Computed values

Calculations on a surface Al atom (bonded to H and 3 O; 0.3 Å above the adsorbate-free surface's top heavy atom) beside intact adsorbed trisilylamine on bare alpha-Al2O3 (0001) (coverage 0.73 per nm²) with PBEsol ΔSCF on r2SCAN+rVV10 geometries (remark: its lab check passed, but had no case like this; at best metastable, as a reacted form is lower) yield a core-level Al 2p3/2 binding-energy shift (relative to the substrate's own line) of -0.32 eV.
Calculations on a surface Al atom (bonded to 6 Ru and 4 Al, and to As of the adsorbate; level with the adsorbate-free surface's top heavy atom) beside reacted AsH3 (split into AsH (on Al and Ru) and 2 × H (on Ru)) on clean RuAl(110) slab (coverage 1.00 per nm²) with RPBE ΔSCF on r2SCAN+rVV10 geometries (remark: its lab check passed, but had no case like this; other products may be lower) yield a core-level Al 2p3/2 binding-energy shift (relative to the substrate's own line) of 0.41 eV.